Calculated properties

formula  symmetry  system  theory  a-axis lattice constant [Å]  c [Å]  average nearest-neighbor distance at the 4-coordinate dopant site [Å]  relative change in volume per atom [%]
Cu3MgSr2As4  P-4m2, no. 115  P_As defect (site 2 of 3), substitution level 1/16  r²SCAN  4.339  10.39  2.392  -0.534